{"compound": "Au8Pt7Ba3", "space_group": "Cmmm", "method": "r²SCAN", "atomic volume [Å³ per atom]": 20.7}